Task: estimate the Meep, on r²SCAN result for Fe6 Ge6 Zr1 (space group P6/mmm) (gap: HSE06).
Answer: two-pitch best-focus delta of the mask 7.5 nm and dense-line contrast of the mask 92.7 %

Q: What does Meep, on r²SCAN give for MAX-phase Ta2GaC (gap: HSE06)?
A: The two-pitch best-focus delta of the mask is 6.0 nm and the dense-line contrast of the mask is 95.1 %.

Q: What does Meep, on r²SCAN give for Ni3 Sn4 U3 (space group I-43d) (gap: HSE06)?
A: The two-pitch best-focus delta of the mask is 8.7 nm and the dense-line contrast of the mask is 93.5 %.

Q: What does Meep, on r²SCAN+D4 give for As8 Se3 (space group R-3m) (gap: HSE06)?
A: The two-pitch best-focus delta of the mask is 15.6 nm and the dense-line contrast of the mask is 92.3 %.